{"compound": "W at the (20-21)[1-210] symmetric tilt grain boundary in hcp Ru", "system": "one solute atom per 0.72 nm²", "method": "r²SCAN", "remark": "this method missed its lab check", "segregation energy at the preferred site with respect to the substitutional position in bulk Ru (negative = exothermic) [eV]": -0.20}